Computed values

4H-silicon carbide, substitutional Hf on the Si site (Hf_Si), 4H polytype, quasi-cubic Si site, charge q = 0, defect density 1 × 10²⁰ cm⁻³, orientation-averaged by PBEsol (partly with r²SCAN force constants) + T-matrix and Boltzmann transport (remark: the same calculation in r2SCAN missed its lab check; from a small supercell, whose images affect the defect strongly) => κ_lat(200 K) 169 W/m·K, κ_lat(400 K) 103 W/m·K, κ_lat(600 K) 76.1 W/m·K